Computed values

Formula & Symmetry & Case & Theory & Remark & Result \\
\hline
tetragonal MgNbGa₂ & P4/mmm & Zn substitutional on Mg, substitution level 1/8 & PET-OMat-S (machine-learned potential) & - & ΔE_sub -0.07 eV \\
CaRuNiSi2 & I-4m2 & (100) surface, 7.9 Å film & HSE06 hybrid DFT & doubtful: it includes the strain energy of another functional's geometry & surface energy 1.79 J/m2 \\